First-principles data

Task: estimate the DD-PBE0 on HSE06 geometries result for Cd substituting for In (Cd_In) in bixbyite indium sesquioxide (charge +1, spin 1, on the In site with 6 O at a mean 2.19 Å, about C2 symmetry, nucleus: In with 6 O at 2.13 to 2.19 Å, 2.19 Å from the atom with the most spin, mean of 2 alike) (remark: a lower, rearranged state exists).
Answer: quadrupole coupling eQVzz/h of ¹¹⁵In -103 MHz and net spin on the atom (in its Voronoi cell) -0.008 electrons